DFT results

We ran RPBE on CoWP (Pnma) (slab: large) (remark: +2.29 eV on another face) and found that its carbon adsorption energy minus oxygen adsorption energy calculated with the RPBE functional is 3.22 eV. When CoNbSi (Pnma) (slab: large) is calculated with RPBE (remark: +3.43 eV on another face), the carbon adsorption energy minus oxygen adsorption energy calculated with the RPBE functional is 2.91 eV.